According to r²SCAN, cubic ordered BaHf0.5Zr0.5O3 (#225) has a r2SCAN gap without the coupling of 3.94 eV.
According to r2SCAN+rVV10, tetragonal RuBi4 (#125) has an interband ε2 (3 eV) of 25 and an interband ε2 (5 eV) of 9.2.